Compound	Space group	Functional	Remark	Alloy formation enthalpy from the P2/m parent compounds HfTiN2 and HfZrN2 [meV/atom]
TiZr2Hf3N6	P2/m, monoclinic	DFT (r2SCAN)	doubtful: it includes the strain energy of another functional's geometry	15.85